Computed values

PBEsol on HSE06 geometries gives silicon-site osmium in 4H-SiC (4H, charge +2, S = 1, quasi-cubic Si site, approx. C_3v symmetry) a net spin on all the C atoms of 0.62 electrons, a net spin on all the Os atoms of 0.98 electrons and a net spin on all the Si atoms of 0.40 electrons.
DD-PBE0 on HSE06 geometries gives the carbon-sulfur pair (C<sub>O</sub>–S<sub>O</sub>) in baddeleyite-type HfO<sub>2</sub> (+1 charge state, spin-1/2, at O sites with 3 and 3 Hf neighbors at average distances of 2.08 and 2.08 Å respectively, near-C1 symmetry) a net spin on all the C atoms of 0.62 electrons, a net spin on all the Hf atoms of 0.11 electrons, a net spin on all the O atoms of 0.15 electrons and a net spin on all the S atoms of 0.11 electrons.